Simulation summary

Ba2HfZrO6 in P4/mmm by PBE => formation energy -3.34 eV per atom
HgZn5Se6 in Pm by PBEsol+D3(BJ) (remark: doubtful: it includes the strain energy of another functional's geometry) => formation energy -0.51 eV per atom
Cu2In2SeS3 in C2 by PBEsol => formation energy -0.49 eV per atom
K2CuAsCl6 in Fm-3m by rSCAN (remark: doubtful: it includes the strain energy of another functional's geometry) => formation energy -1.32 eV per atom
Nb2CrSi6 in C222 by PBEsol => formation energy -0.54 eV per atom
SnPtSe4, nanosheet by PBEsol => formation energy -0.37 eV per atom
In4Al3GaS12 in R3 by PBEsol (remark: doubtful: it includes the strain energy of another functional's geometry) => formation energy -0.74 eV per atom
LaPdFeGe2 in F222 by PBE (remark: doubtful: it includes the strain energy of another functional's geometry) => formation energy -0.63 eV per atom
PbSi3C2Ge2 in Cmm2 by r2SCAN => formation energy 0.45 eV per atom
YSc2InN4 in I4/mmm by r2SCAN (remark: doubtful: it includes the strain energy of another functional's geometry) => formation energy -1.49 eV per atom
Ag2Cu7Sn2In in P3m1 by WC => formation energy 0.06 eV per atom
ordered Ga2Se0.5S2.5, nanosheet by PET-MAD-S 1.6+D3(BJ) (machine-learned potential) => formation energy -0.63 eV per atom